Computed values

Q: What does HSE06 on r2SCAN+rVV10 geometries give for layered hexagonal GaN co-doped with 4.17 cat% Sr and 4.17 cat% Hf, held flat (fully relaxed Ga$_{44}$Sr$_{2}$Hf$_{2}$N$_{48}$ supercell, one special quasi-random structure) (remark: this method missed its lab check)?
A: The calculated band gap E$_{g}$ (counting any defect levels) is 2.53 eV.

Q: What does r2SCAN+rVV10 give for a 4-atom Pd cluster on monolayer MoTe2 (lowest heaped or upright form)?
A: The d$_{min}$(Pd-Pd) in the cluster is 2.62 Å, the shortest distance to a surface Te atom is 2.50 Å, the sum of the Bader charges of the cluster atoms is -0.66 e, the cluster net spin magnetic moment from Hirshfeld analysis is 0.0 μB and the adhesion energy relative to the free cluster frozen in its supported geometry (positive = bound) is 6.06 eV.

Q: What does PBEsol give for the band of the bend of OH bonded to two Hf (the higher in wavenumber of 2 such; 2 modes per cell) at the reacting site before the step O-H* + Si2Cl6 → O-Si(SiCl3)Cl2* + HCl (SiCl3 = trichlorosilyl) on hydroxylated monoclinic HfO$_{2}$(-111) slab carrying 2.3 bridging and 2.3 terminal OH groups per square nanometer (1.3 nm² supercell) (remark: such values missed their lab check in r2SCAN+rVV10)?
A: The intensity-weighted ⟨ν̃_harm⟩ is 1139 cm-1.

Task: estimate the rev-vdW-DF2 result for the reaction H2* → 2 H* on Si-terminated PtSi(011) (axes b < a < c) precovered with 6.3 Cl per nm² (1.58 nm² cell) (remark: this method missed its lab check on clean surfaces' barriers; the surface itself rearranges).
Answer: activation energy from the adsorbed reactant 0.62 eV, reverse reaction barrier with respect to separately adsorbed products 0.65 eV, transition-state energy referenced to the vapour-phase reactant 0.57 eV and ΔE$_{a}$,app (covered − clean), with gas-phase reference states 0.20 eV

Task: estimate the r2SCAN+rVV10//rev-vdW-DF2 result for the reaction Co(tmeda)Cl2(g) + 3 SiH3N(CH3)2(g) → CoSi2(s) + tmeda(g) + 3 HN(CH3)2(g) + SiCl2(g) + 3 H2(g) (tmeda: tetramethylethylenediamine) (remark: this method missed its lab check, putting depositions too far uphill).
Answer: reaction energy from total electronic energies 0.72 eV, Gibbs free energy of reaction at 200 °C and 1 bar partial pressure of each gas -1.62 eV, Gibbs free energy of reaction at 300 °C and 1 bar partial pressure of each gas -2.10 eV and Gibbs free energy of reaction at 400 °C and 1 bar partial pressure of each gas -2.57 eV

Q: What does optB88-vdW//rev-vdW-DF2 give for Si$_{2}$Cl$_{6}$ on Si-terminated TaSi$_{2}$(10-12) with 6.5 Br atoms per nm² preadsorbed (1.53 nm² surface supercell) (remark: the same calculation in rev-vdW-DF2 missed its lab check on clean surfaces)?
A: The adsorption energy ΔE$_{ads}$ (exothermic negative) is -0.64 eV and the weakening of adsorption relative to the clean surface (positive if weaker) is 0.03 eV.

Task: estimate the r2SCAN result for the $\mathrm{Se_{O}}$ defect in monoclinic zirconium(IV) oxide (3-coordinate O site, mean O–Zr bond length 2.09 Å, spin-only moments 0 μB (charge +8) and 1 μB (charge +7)) (remark: it has rearranged away from the named sites; one charge is never the lowest (negative U); an unsure charge correction; from an extrapolated curve; such values missed their lab check).
Answer: relaxation energy in charge state +8, from the equilibrium geometry of charge state +7 1.63 eV and Huang-Rhys parameter for charge state +8, from the relaxed geometry of charge state +7 44

Q: What does harmonic transition-state theory on r2SCAN+rVV10//rev-vdW-DF2 give for bond scission in adsorbed HfNF$_{3}$ yielding HfF$_{3}$* + N* on the Hf/N termination of HfN(100) (remark: the same calculation in rev-vdW-DF2 missed its lab check on barriers; the saddle has no imaginary mode on a rigid slab)?
A: The lg(k$_{fwd}$/s⁻¹) at 200 °C is -22.0, the lg(k$_{fwd}$/s⁻¹) at 300 °C is -15.8, the lg(k$_{fwd}$/s⁻¹) at 400 °C is -11.4 and the log10 of the backward rate constant in site⁻¹ s⁻¹ at 300 °C and unit coverages is 7.0.

Q: What does HSE06 give for the $\mathrm{Mo_{i}}$ defect in 4H-carborundum (4H polytype, charge +1, spin 1/2, about C3v symmetry, nucleus: Si with 4 C at 1.83 to 1.88 Å, 3.99 Å from the atom with the most spin, mean of 3 alike) (remark: the isotropic part lacks core polarization)?
A: The ²⁹Si principal hyperfine coupling constant (smallest in magnitude) is 3.63 MHz, the ²⁹Si principal hyperfine coupling constant (intermediate in magnitude) is 4.18 MHz and the silicon-29 hyperfine interaction along the principal axis of strongest coupling is 4.72 MHz.

Q: What does r2SCAN+rVV10 give for the reaction In(CH3)2* + H* → InCH3* + CH4(g) (elimination from an adsorbed fragment; the group's CH3 leaves with the other site's H) at two bonded surface atoms (Al-H and N-In(CH3)2) on otherwise clean AlN(10-10) (1.23 nm² cell) (remark: not checked against measurements; a higher saddle may lie on the way; the forward barrier counts from a state in which a bond has already changed; the saddle covers only a later part of the step; the surface rearranged as it relaxed)?
A: The activation energy measured from the first image of the path is 1.40 eV.

Task: estimate the RPBE//rev-vdW-DF2 result for Al/Co-terminated CoAl(110) precovered with 7.7 CH$_{3}$ per nm², with a further CH$_{3}$ adsorbed (0.91 nm² surface supercell) (remark: the same calculation in rev-vdW-DF2 missed its lab check on clean surfaces; the program warned about an electronic state).
Answer: adsorption energy ΔE$_{ads}$ (exothermic negative) -0.61 eV and weakening of adsorption relative to the clean surface (positive if weaker) 1.08 eV

Q: What does rev-vdW-DF2 give for the band of the in-plane vibration of H bonded to three Ru (mixed with the bend of CH bonded to two C and Ru; the lower in wavenumber of 2 such; 2 modes per cell) at the reacting site before the step C5H5* + H* → CpH (earlier: CpH dissociates at a bond to H) on clean Ru(0001) (1.0 nm² supercell) (remark: not checked against measurements)?
A: The infrared intensity per cell for polarization perpendicular to the surface is 0.0 km/mol.

Task: estimate the ωB97M-V//ωB97X-D3(BJ) result for gaseous Mg(OiPr)2 (name: diisopropoxomagnesium).
Answer: E(cation, optimized) − E(cation, neutral geometry) -0.41 eV

Q: What does rev-vdW-DF2 give for the band of the O-H stretch of weakly hydrogen-bonded OH bonded to Si (the lower in wavenumber of 2 such; one mode per cell) at the reacting site before the step O-HfBr3* + H → O-HfBr2* + HBr (earlier: HfBr4 binds at O-H and loses Br as HBr) on SiO$_{2}$(101) (α-cristobalite, 4.9 single silanols/nm²) (1.6 nm² supercell) (remark: such values missed their lab check in r2SCAN+rVV10)?
A: The harmonic vibrational frequency is 3478 cm-1.

Task: estimate the r2SCAN result for cleavage fracture on a (100) plane decorated with O_N substitutional defects in titanium(III) nitride (TiN) (space group Fm-3m) (1 O per 4 primitive 2D cells (2.79 nm⁻²), neutral cell, 2.12 Å interlayer gap at the cut, mixed Ti/N termination on both sides, O at the relaxed free surface after fracture).
Answer: work function (of the face with O) 2.58 eV

Task: estimate the LAK on r2SCAN geometries result for an O atom (bonded to 3 In and 1 Zn; 2.47 Å from the defect) at an O vacancy (charge +2; the missing O was bonded to 4 In; nearest metals In at 2.3 Å, In at 2.5 Å, In at 2.7 Å, In at 2.8 Å and Zn at 3.1 Å) in a-InZnO (In:Zn = 1:1) (remark: such values missed their lab check; a learned potential made the glass; includes a lasting rearrangement of the glass).
Answer: ¹⁷O quadrupole coupling constant (C_Q) 2.45 MHz

Task: estimate the HSE06 on r2SCAN geometries result for an H atom (neighbours Ga at 1.59 Å (which has 3 O), Zn at 1.81 Å (2 O); nearest O at 2.75 and 2.79 Å) at an O vacancy with one H 2.5 Å away (charge -1; as H on metal; the missing O was bonded to 1 In and 2 Zn; the metals nearest to the vacant site are Zn at 1.2 Å, In at 1.9 Å, Zn at 2.8 Å, Ga at 3.1 Å and Ga at 3.4 Å) in underdense amorphous InGaZnO$_{4}$ of density 5.24 g/cm³ (remark: such values missed their lab check, which had only other elements; a learned potential made the glass; metals trap two of the electrons, and in HSE06 such forms are almost never as stable as charge +1).
Answer: ²H NMR quadrupolar coupling parameter C_Q 0.067 MHz and electric-field-gradient (EFG) asymmetry η 0.46

Q: What does RPBE on r2SCAN geometries give for the recoil ejection of F from the surface of pristine Si(100) in the p(2×2) buckled-dimer reconstruction after an uptake of 16.9 F atoms nm⁻² (T = 0 K, cell area A = 1.18 nm², outward recoil ⊥ surface, outermost F bound to 1 surface Si) (remark: the same calculation in r2SCAN missed its lab check on differences between elements' cohesive energies)?
A: The neutral F removal energy at frozen geometry is 6.21 eV.

Q: What does r2SCAN give for Be interstitial migration in elemental tantalum (Ta) (space group P4$_{2}$/mnm) (remark: this method missed its lab check)?
A: The highest transition-state energy, with the substitutional dopant as the zero of energy is 1.90 eV.

Task: estimate the r2SCAN result for CuPd intermetallic (space group Pm-3m) (sheared along [1-11] on (110), cell otherwise free to relax) (remark: not checked against measurements; approximate; only a few wavevectors were tested).
Answer: σ$_{true}$ at first loss of stability (by phonon softening) 1.00 GPa and engineering shear strain at the onset of instability 4.5 %

Q: What does PBE0-D3(BJ)/SMD//B3LYP-D4 give for the aqueous cleavage of the Si-B bond of Si(OH)3-BH3⁻ (a cluster model of boron-doped silicon) by F⁻ (3 further explicit waters, etchant at 1 mol/L, dissociative path) (remark: this method missed its lab check; continuum solvation is poor at so high a charge)?
A: The free energy of the pre-reaction complex with respect to the isolated reactants at 25 °C is 30.3 kJ mol⁻¹, the Gibbs energy at 25 °C of the hydrogen-transfer transition state TS1 with respect to the infinitely separated reactants is 142.3 kJ mol⁻¹, the ΔG(IM1) vs. separated reactants (bond intact, 25 °C) is 57.5 kJ mol⁻¹, the relative Gibbs energy of TS2 (3 H transfers, 25 °C, separated reactants = 0) is 79.0 kJ mol⁻¹, the free-energy change at 25 °C from the separated reactants to the second intermediate (in which the bond is broken and the site left vacant) is 57.9 kJ mol⁻¹ and the Gibbs free energy of TS3 (Si-F bond formation) relative to the separated reactants at 25 °C is 89.5 kJ mol⁻¹.

Task: estimate the r2SCAN result for missing O atom with 2 H atoms added, near the boundary of amorphous Hf$_{0.5}$Zr$_{0.5}$O$_{2}$ on amorphous SiO$_{2}$ (d$_{int}$ = 1.2 Å (in a-Hf$_{0.5}$Zr$_{0.5}$O$_{2}$, from interface #1)) (remark: one site in one model; shallow levels aren't counted; the passivant doesn't stay bonded at the defect; a nearby site is lower; a lower state of another sort isn't counted; its depth differs with its charge).
Answer: stable charge state at the a-Hf$_{0.5}$Zr$_{0.5}$O$_{2}$ VBM 4 e and most stable charge state when E$_{F}$ lies at the CBM of a-Hf$_{0.5}$Zr$_{0.5}$O$_{2}$ 2 e

Task: estimate the DD-r2SCAN result for the $\mathrm{Au_{Sn}}$ defect in cassiterite (tin(IV) oxide) (overall spin moment 1 μB when the defect charge is 0, 2 μB when it is -1) (remark: the spin is unsure).
Answer: E(0/-) - E$_{VBM}$ 2.89 eV and E$_{CBM}$ - E(0/-) 1.09 eV

Q: What does r2SCAN+rVV10 on rescaled rev-vdW-DF2 geometries give for Ru in place of one Mo atom 2.3 Å below the Mo/Si-terminated tetragonal MoSi2(110) surface (remark: the same calculation in rev-vdW-DF2 missed its lab check on pure metals)?
A: The Ru_Mo defect formation energy with chemical potentials from solid Ru and solid Mo is 0.16 eV and the energy change on moving the impurity to this site from an equivalent site 4.6 Å below the surface is -0.25 eV.